Computed values

SrCo3I8 [P-3m1] | r²SCAN+U | average volume per atom 36.3 A^3/atom
Na5V3O8 [F222, no. 22] | r2SCAN | average volume per atom 10.6 A^3/atom
CsMnF2 [Cmcm, no. 63] | r²SCAN+U | average volume per atom 21.9 A^3/atom
LuVOs2 [Pm-3m, no. 221] | r2SCAN | average volume per atom 15.8 A^3/atom